First-principles data

trinickel silicide [Pm$\bar{3}$m], point defect $\mathrm{Mn_{Si}}$ / DFT-r2SCAN / q$_{Bader}$(Mn) 0.72 e / magnetic moment on the Mn atom 3.61 Bohr magnetons / trace of the relaxation volume tensor 3.6 Å^3 / minimum Mn-Ni distance 2.49 angstrom
AlOs [Pm$\bar{3}$m], vacancy-mediated migration of Mn, on Os's site, paired with a vacancy of Os / DFT-r2SCAN / Q$_B$(Mn, TS) from Bader charge analysis 0.19 e / Mn magnetic moment at the saddle point 3.38 Bohr magnetons / relaxation volume at the saddle point 3.7 Å^3 / nearest manganese-aluminum distance at the transition state 2.64 angstrom / nearest manganese-osmium distance at the transition state 2.86 angstrom
titanium disilicide [Cmcm], point defect $\mathrm{Mn_{i}}$ / DFT-r2SCAN / q$_{Bader}$(Mn) -1.21 e / magnetic moment on the Mn atom 0 Bohr magnetons / trace of the relaxation volume tensor 16.9 Å^3 / minimum Mn-Si distance 2.14 angstrom / minimum Mn-Ti distance 2.70 angstrom